Calculated properties

Crystal & Space group & Case & Functional & Remark & Result \\
\hline
interstitial In in amorphous Si$_3$N$_4$ & - & +2 charge state, Fermi level at the middle of the gap, averaged over supercells using the most stable site in each & r2SCAN+rVV10 on r2SCAN geometries & not checked against measurements; a learned potential made the glass; the guest binds to a flaw of the glass in some cells; the glass settled further in some cells & formation energy in the In-rich limit (bulk In reference) 2.50 eV; E$_{sol}$ (ref. free In atom) -0.15 eV \\
Al$_3$Sc & #221 & Al-site Ta & RPBE on r2SCAN geometries & not checked against measurements & defect formation energy of dissolved Ta, chemical potentials fixed by bulk Ta and bulk Al 1.13 eV \\
a-Al$_2$O$_3$ & - & one Ne atom, lowest-energy site in one cell, centered 2.58 Å from the nearest atom of the pristine glass, shortest contact Ne–O 2.65 Å & r2SCAN on r2SCAN+rVV10 geometries & not checked against measurements; a learned potential made the glass & energy of solution from the gas phase (negative if energetically favourable) 0.14 eV \\
NW$_2$ & #141 & W-site Ta & optB86b-vdW on r2SCAN geometries & not checked against measurements; the host's order may not be its lowest & defect formation energy of dissolved Ta, chemical potentials fixed by bulk Ta and bulk W -1.42 eV \\
one excess Cd atom in hydrogenated a-SiCN at 39 at.% H & - & +2 charge state, Fermi level at the middle of the gap, averaged over supercells using the most stable site in each & PBEsol on r2SCAN geometries & not checked against measurements; the glass is a bond-switching model; the glass settled further in some cells & formation energy in the Cd-rich limit (bulk Cd reference) 3.30 eV; E$_{sol}$ (ref. free Cd atom) 2.10 eV \\
B$_2$Ti & #191 & Ti-site Co & PBEsol on r2SCAN geometries & not checked against measurements; may not be converged with the cell's size & defect formation energy of dissolved Co, chemical potentials fixed by bulk Co and bulk Ti 4.44 eV \\
N$_5$Ta$_4$ & #87 & N-site Ag, lowest-energy inequivalent site & optB86b-vdW on r2SCAN geometries & not checked against measurements & Ag impurity formation energy, referenced to bulk Ag and N$_2$ 4.97 eV \\
NiAl & Pm-3m & Pd on Al's site & r2SCAN & not checked against measurements & defect formation energy of dissolved Pd, chemical potentials fixed by bulk Pd and bulk Al 1.01 eV \\
magnesium interstitial in methylated silica glass (SiCOH) with two methyls per three silicon atoms & - & charge state 0, ground-state site in each structural model, averaged over models & HSE06 on r2SCAN geometries & not checked against measurements; the glass is a bond-switching model & E$_{sol}$ (ref. free Mg atom) -0.36 eV \\
excess Mg atom dissolved in fluorosilicate glass (SiOF) at 7% F & - & +2 charge state, Fermi level at the middle of the gap, averaged over supercells using the most stable site in each & r2SCAN & not checked against measurements; the glass is a bond-switching model & formation energy in the Mg-rich limit (bulk Mg reference) -0.04 eV; E$_{sol}$ (ref. free Mg atom) -1.75 eV \\
Al$_2$Au & #225 & V_Au–F complex, F coordination: 2 Al, incl. E$_f$(V_Au) vs. elemental Au, F source: F$_2$ gas & PBEsol on rescaled r2SCAN geometries & not checked against measurements & solution energy without ZPE correction -0.59 eV; ΔE$_{sol}$ (with r2SCAN ZPE correction) -0.57 eV \\
Os & #194 & vacancy-trapped hydrogen, H coordination: 3 Os, incl. E$_f$(vacancy), H source: H$_2$ gas & r2SCAN+rVV10 on rescaled r2SCAN geometries & not checked against measurements & solution energy without ZPE correction 3.43 eV; ΔE$_{sol}$ (with r2SCAN ZPE correction) 3.47 eV \\
hydrogenated amorphous silicon carbonitride (a-SiCN:H, 21 at.% H, Si$_{46}$N$_{32}$C$_{26}$H$_{28}$ cell) & - & one CO molecule, lowest-energy site in one cell, centered 2.15 Å from the nearest atom of the pristine glass, shortest contact O–H 2.08 Å & PBE0-D3(BJ) on r2SCAN+rVV10 geometries & not checked against measurements; the glass is a bond-switching model; for the intact gas, which may also react with the glass & energy of solution from the gas phase (negative if energetically favourable) 0.06 eV \\
Si$_3$Ti$_5$ & #193 & Si-site Ru, element-rich limits at μ$_i$ = μ$_i$(pure element) or where a vacancy formation energy reaches zero, other compounds neglected & r2SCAN & not checked against measurements & Ru impurity formation energy in the Ti-rich limit, referenced to bulk Ru -0.37 eV; Ru impurity formation energy in the Si-rich limit, referenced to bulk Ru 1.80 eV \\
an extra In atom in amorphous Si4O5N2 & - & charge +2, Fermi level at mid-gap, mean over cells' lowest sites & HSE06 on r2SCAN geometries & not checked against measurements; a learned potential made the glass & E$_{sol}$ (ref. free In atom) 0.57 eV \\
Rh & #225 & vacancy-trapped bromine, Br coordination: 12 Rh, incl. E$_f$(vacancy), Br source: HBr, H$_2$ released & r2SCAN & not checked against measurements & solution energy without ZPE correction 3.43 eV; heat of solution with zero-point correction 3.41 eV \\
Si$_2$Ti & #70 & V_Si–P complex, P coordination: 5 Ti + 9 Si, vacancy E$_f$ included, P ref.: PH$_3$ with H$_2$ evolved, Si ref.: pure element & r2SCAN & not checked against measurements & solution energy without ZPE correction -0.48 eV; heat of solution with zero-point correction -0.67 eV \\
NiSi & Pnma & interstitial Ti & r2SCAN & not checked against measurements; it pushes an atom of Ni off its site & Ti defect formation energy (reference: elemental bulk Ti) 1.81 eV \\
amorphous SiO2 with one OH group to six Si (modelled as Si36O75H6) & - & one H2O molecule, at one cell's lowest site, centred 2.41 Å from the nearest atom of the undisturbed glass, closest contact O to H 1.65 Å & r2SCAN+rVV10 & not checked against measurements; the glass is a bond-switching model & energy of solution from the gas phase (negative if energetically favourable) -0.84 eV; ZPE term in the dissolution energy 0.11 eV \\
interstitial Y in amorphous Si$_3$N$_4$ & - & +1 charge state, Fermi level at the middle of the gap, averaged over supercells using the most stable site in each & PBEsol on r2SCAN geometries & not checked against measurements; a learned potential made the glass; the guest binds to a flaw of the glass in some cells; the glass settled further in some cells & formation energy in the Y-rich limit (bulk Y reference) -1.83 eV; E$_{sol}$ (ref. free Y atom) -6.44 eV \\
AlRu & #221 & Al-site Cu & r2SCAN & not checked against measurements & defect formation energy of dissolved Cu, chemical potentials fixed by bulk Cu and bulk Al 2.37 eV \\
NV$_2$ & #162 & vanadium-site Al, element-rich limits at μ$_i$ = μ$_i$(pure element) or where a vacancy formation energy reaches zero, other compounds neglected & RPBE on r2SCAN geometries & not checked against measurements & Al impurity formation energy in the V-rich limit, referenced to bulk Al 1.21 eV; Al impurity formation energy in the N-rich limit, referenced to bulk Al -0.06 eV \\
amorphous SiOCN containing 11 atomic percent hydrogen (modeled as Si$_{40}$O$_{40}$N$_{18}$C$_{10}$H$_{14}$) & - & one H2 molecule, lowest-energy site in one cell, centered 2.45 Å from the nearest atom of the pristine glass, shortest H–H contact 2.42 Å & rev-vdW-DF2 on r2SCAN+rVV10 geometries & not checked against measurements; the glass is a bond-switching model & energy of solution from the gas phase (negative if energetically favourable) -0.15 eV \\
Al$_3$Ti & #139 & Al-site Ge, most favorable crystallographically distinct site, rich conditions limited only by the pure elements or spontaneous vacancies, no other intermetallics or compounds included & optB86b-vdW on r2SCAN geometries & not checked against measurements & Ge impurity formation energy in the Ti-rich limit, referenced to bulk Ge -0.71 eV; Ge impurity formation energy in the Al-rich limit, referenced to bulk Ge -0.17 eV \\